Computed values

DFT-LDA run on tetragonal Rb2In2PbSn (space group P4mm, #99) (remark: without LO-TO splitting) finished: top zone-centre optical mode = 141 cm⁻¹